Calculated properties

According to HSE06, F replacing O (F_{O}) in Na₄CO₄ (C2/c) has a defect acceptor ionization energy EA − EV calculated with HSE06 of 4.89 eV. At the the study of a defect in HSE06 (on r²SCAN's structures) level, Sn on In's site in CsIn2F7 (Cmmm) shows a defect acceptor ionization energy EA − EV calculated with HSE06 of 5.18 eV.